When the reaction O-H* + Mo(cht)(CO)3 → O-Mo(CO)3(cht·H)* (Mo(cht)(CO)3 = tricarbonyl(cycloheptatriene)molybdenum) at a full inhibitor layer of (dimethylamino)trimethylsilane (bound by SiMe3(NMe2) + H* → SiC3H9* + C2H7N; 2.8 per nm²), less one molecule per cell, on amorphous SiO2 surface with an OH density of 4.1 nm⁻² (1.45 nm² periodic slab, gas held at 10 Pa) is calculated with transition-state theory on rev-vdW-DF2//r2SCAN+rVV10 (remark: not checked against measurements; from a constrained structure, not a true saddle; one patch of a glass that a learned potential made; the slab has a lower form; with estimated vibrations), the Arrhenius activation energy at 250 °C, relative to the adsorbed state is 1.34 eV, the lg(k/s⁻¹) for the reaction starting from the adsorbed state, 250 °C is -0.3, the log10 of the backward rate constant (s⁻¹) at 250 °C is 6.9 and the log10 of the site-normalised forward rate (s⁻¹) at 250 °C, reverse step neglected is -8.6.